Calculated properties

crystal; system; method; remark; electronic reaction energy [eV]; reaction free energy with each gas at 1 bar (200 °C) [eV]; reaction free energy with each gas at 1 bar (300 °C) [eV]; reaction free energy with each gas at 1 bar (400 °C) [eV]
reaction Ru(CH3)Cp(CO)2(g) + 3 HCHO(g) → Ru(s) + 3 C2H2(g) + 5 CO(g) + 4 H2(g); -; optB88-vdW//rev-vdW-DF2; this method missed its lab check, putting depositions too far uphill; 9.35; 2.91; 1.79; 0.66
the reaction MoCp(CO)2(NO)(g) + 4/3 O3(g) → Mo(s) + 7 CO(g) + 5/2 H2(g) + 1/2 N2(g); -; RPBE//rev-vdW-DF2; this method missed its lab check, putting depositions too far uphill; -4.08; -10.23; -11.34; -12.45
Ir deposition reaction IrH(CO)4 (g) + 9/2 O3 (g) → Ir (s) + 4 CO2 (g) + 9/2 O2 (g) + 1/2 H2O (g); -; rev-vdW-DF2; this method missed its lab check, putting depositions too far uphill; -17.30; -19.09; -19.50; -19.90
the reaction Rh(hfac)(CO)2(g) + 2 CH3OH(g) → Rh(s) + 3/2 C2H2(g) + 6 CO(g) + 6 HF(g); hfac: hexafluoroacetylacetonate; r2SCAN+rVV10//rev-vdW-DF2; this method missed its lab check, putting depositions too far uphill; 7.82; -0.58; -2.15; -3.73
reaction MoF6(g) + 7 SiH2I2(g) → MoSi2(s) + 3/2 SiF4(g) + 7/2 SiI4(g) + 7 H2(g); -; RPBE//rev-vdW-DF2; this method missed its lab check, putting depositions too far uphill; -6.75; -8.24; -8.51; -8.79
reaction Co(acac)3(g) + 2 SiH3Cl(g) → CoSi2(s) + 2 CH3CCH(g) + 3 CH2CO(g) + 3 CO(g) + 11/2 H2(g) + 2 HCl(g); acac: acetylacetonate; r2SCAN+rVV10//rev-vdW-DF2; this method missed its lab check, putting depositions too far uphill; 14.97; 4.52; 2.67; 0.81
reaction of gaseous Ti(C6H6)2 with 2/3 Si3H8(g) to give solid TiSi2, 2 C6H6(g) and 8/3 H2(g); -; rev-vdW-DF2; this method missed its lab check, putting depositions too far uphill; -2.07; -3.68; -3.99; -4.30
reaction 11 NiSi2(s) + NiCp2(g) → 12 NiSi(s) + 10 SiC(s) + 5 H2(g); -; rev-vdW-DF2; this method missed its lab check, putting depositions too far uphill; -9.25; -11.60; -11.86; -12.13